According to harmonic transition-state theory on optB88-vdW//rev-vdW-DF2, the reaction Ru(CH2C(CH)CH2)(C6H6)* → Ru(C6H6)* + CH2C(CH)CH2* on Ru(0001) (remark: the same calculation in rev-vdW-DF2 missed its lab check on barriers) has a log10 of the forward rate constant in s⁻¹ (200 °C) of 9.6, a log10 of the forward rate constant in s⁻¹ (300 °C) of 10.2, a log10 of the forward rate constant in s⁻¹ (400 °C) of 10.6 and a log10 of the backward rate constant in s⁻¹ (300 °C, per site at unit coverages) of 9.7.
According to harmonic transition-state theory on rev-vdW-DF2, the reaction CHC* → CH* + C* on Mo(321) (remark: this method missed its lab check on barriers) has a log10 of the forward rate constant in s⁻¹ (200 °C) of -0.5, a log10 of the forward rate constant in s⁻¹ (300 °C) of 1.9, a log10 of the forward rate constant in s⁻¹ (400 °C) of 3.6 and a log10 of the backward rate constant in s⁻¹ (300 °C, per site at unit coverages) of 3.5.